{"formula": "Sn4ZnSeTe4", "sg": "I4mm", "xc": "DFT (PBE)", "remark": "doubtful", "mean density of states in a window of roughly ±0.2 eV centred on E_F [states/eV per atom]": 0.122}
{"formula": "In4Se3S", "sg": "P3m1", "xc": "PBEsol+D3(BJ)", "orientationally averaged effective hole mass (harmonic average) [m_e]": 0.134}
{"formula": "θ-Al2O3", "sg": "C2/m", "case": "uniaxial strain ∥ [010]: +1.5%", "xc": "DFT (PBE)", "calculated smallest direct gap [eV]": 4.628, "experimental value": "unstrained Al2O3 (α, R-3c): band gap 8.8 eV (300 K)"}
{"formula": "low-temperature Al11Mn4", "xc": "DFT (PBE)", "maximum spin magnetic moment on a single atom [μB]": 0.773}
{"formula": "BiSbTe3", "case": "2D sheet, isotropic in-plane strain of -1%", "xc": "DFT (PBEsol)", "electron affinity [eV]": 4.2}
{"formula": "Mg2Zn3O5", "sg": "I-4m2", "xc": "rigid-ion Morse (force field)", "wavenumber of the lowest-lying optical phonon at the Brillouin zone centre (negative if imaginary) [cm^-1]": 92.64}
{"formula": "Ni6CoMn", "sg": "P4/mmm", "xc": "DFT (PBE)", "remark": "doubtful: it includes the strain energy of another functional's geometry", "enthalpy of formation [eV/atom]": 0.0}
{"formula": "Li2O", "sg": "Pn-3m", "xc": "DFT (PBE)", "wavenumber of the lowest-lying optical phonon at the Brillouin zone centre (negative if imaginary) [cm^-1]": 30.64}
{"formula": "Al4N3F3", "sg": "C2", "case": "(001) in-plane biaxial strain of +2%", "xc": "DFT (PBE)", "mean atomic volume [Å³/atom]": 10}
{"formula": "Ta3HfO8", "sg": "Cmmm", "xc": "DFT (r2SCAN)", "remark": "doubtful: it includes the strain energy of another functional's geometry", "enthalpy of formation [eV/atom]": -2.9}
{"formula": "Pb6PAs3", "sg": "R-3m", "case": "(0001) in-plane biaxial strain of +1.5%", "xc": "LAK", "calculated energy gap [eV]": 0.0}
{"formula": "WNbCN", "sg": "P3m1", "xc": "DFT-LDA", "mean density of states in a window of roughly ±0.2 eV centred on E_F [states/eV per atom]": 0.148}
{"formula": "TaAlBa2O6", "sg": "P4/mmm", "xc": "DFT (PBEsol)", "remark": "doubtful", "calculated energy gap [eV]": 0.8}
{"formula": "MgSiO3", "sg": "Pbcn", "case": "(001) in-plane biaxial strain of -1.2%", "xc": "DFT-LDA", "total energy per atom referenced to zero strain [meV/atom]": 2.741, "half-trace of the in-plane stress tensor (compression negative) [GPa]": -3.176}
{"formula": "hexagonal BiK3", "sg": "P63/mmc", "xc": "DFT (PBEsol)", "remark": "doubtful: the gap is so narrow that the bands may be crossed or inverted", "calculated energy gap [eV]": 0.1}
{"formula": "YLa", "sg": "P-6m2", "xc": "MACE-MPA-0 (machine-learned potential)", "mean atomic volume [Å³/atom]": 35}
{"formula": "Ni5Pt4Fe3", "sg": "Pmmm", "case": "uniaxially strained by +2.4% along [001], zero transverse strain", "xc": "DFT (r2SCAN)", "mean density of states in a window of roughly ±0.4 eV centred on E_F [states/eV per atom]": 0.630, "spin polarisation near the Fermi level [%]": -52.81, "maximum spin magnetic moment on a single atom [μB]": 3.377}
{"formula": "Lu2Ni12P7", "sg": "P-6", "xc": "DFT (PBE)", "maximum spin magnetic moment on a single atom [μB]": 0.000}
{"formula": "Fe5Ti3", "sg": "Im-3m", "case": "(001) in-plane biaxial strain of -3%", "xc": "BLYP", "mean density of states in a window of roughly ±0.2 eV centred on E_F [states/eV per atom]": 0.667, "spin polarisation near the Fermi level [%]": 40.15, "maximum spin magnetic moment on a single atom [μB]": 2.295}
{"formula": "TiSiC2", "sg": "R3m", "xc": "DFT (PBE)", "wavenumber of the lowest-lying optical phonon at the Brillouin zone centre (negative if imaginary) [cm^-1]": -66.54}
{"formula": "α-SnS", "sg": "Pnma", "xc": "DFT-LDA", "enthalpy of formation [eV/atom]": -0.6, "experimental value": "formation enthalpy -100 kJ/mol (298 K)"}
{"formula": "PbBa2As2", "sg": "Cmc21", "xc": "DFT (PBEsol)", "mean atomic volume [Å³/atom]": 33}
{"formula": "Al2InAs3", "sg": "P3m1", "xc": "hybrid DFT (HSE06)", "calculated energy gap [eV]": 1.7}
{"formula": "alpha-GeTe", "sg": "R3m", "case": "-1.6% biaxial strain in the (0001) plane", "xc": "GLLB-SC", "calculated energy gap [eV]": 0.4, "experimental value": "unstrained GeTe (R3m): optical gap 0.8 eV (crystalline, approximate absorption edge, probably Burstein-shifted above the true gap)"}